{"compound": "MnNiS2O8", "space_group": "P-3m1", "method": "LDA+U", "net magnetization [μ_B/atom]": 0.58}
{"compound": "orthorhombic Mn2MoB4", "space_group": "Immm, orthorhombic", "method": "r2SCAN", "net magnetization [μ_B/atom]": 0.57}
{"compound": "Co2Cu2Ni", "space_group": "C2/m", "method": "rev-vdW-DF2", "net magnetization [μ_B/atom]": 0.74}
{"compound": "rhombohedral Zn7Ti2Sc4", "space_group": "R3m, rhombohedral", "method": "r2SCAN", "net magnetization [μ_B/atom]": 0.39}
{"compound": "monoclinic CoMg4", "space_group": "C2/c, monoclinic", "system": "(001) slab, 3.9 Å thin film", "method": "LDA", "net magnetization [μ_B/atom]": 0.17}
{"compound": "tetragonal GaAl5FeY2", "space_group": "I4mm, tetragonal", "method": "LDA", "remark": "doubtful", "net magnetization [μ_B/atom]": 0.06}
{"compound": "tetragonal TiTbSi", "space_group": "P4/nmm, tetragonal", "method": "r2SCAN", "net magnetization [μ_B/atom]": 2.46}
{"compound": "orthorhombic Pt5Rh2Fe2", "space_group": "Fmmm, orthorhombic", "system": "(001) slab, 11.5 Å thin film", "method": "r2SCAN", "net magnetization [μ_B/atom]": 1.11}